compound; space group; method; result
monoclinic LaTaO4; P21/c; r2SCAN; "ρ 7.78 g/cm^3; signed distance to the hull of all other phases (positive above) -54 meV atom⁻¹; cohesive energy Ec 7.40 eV atom⁻¹"
cubic TlBaCoF₆; F-43m, no. 216; r2SCAN+U; "ρ 6.28 g/cm^3; signed distance to the hull of all other phases (positive above) 62 meV atom⁻¹"